Ta8W [I4/mmm] / r²SCAN / V/N 18 Å³ per atom
Ti2SnS3Se3 [P3m1], -0.5% uniaxial strain along [1-100] / BEEF-vdW / V/N 24 Å³ per atom
Zr2Pd2InAs [I-42d] / PET-OMAD-S (machine-learned potential) / V/N 20 Å³ per atom
Pd2NCl [P-6m2] / rev-vdW-DF2 / V/N 18 Å³ per atom
Ti2TaMn [I4/mmm] / PET-OMat-S (machine-learned potential) / V/N 16 Å³ per atom
InGeP [P3m1], -0.75% biaxial strain in the (0001) plane / PET-OMat-S (machine-learned potential) / V/N 25 Å³ per atom
Nb6AlGaC2 [Amm2] / PBEsol / V/N 15 Å³ per atom
AgCu2S2O10 [C2/m] / PBEsol (remark: doubtful: a label or description may not fit the structure that was computed) / V/N 12 Å³ per atom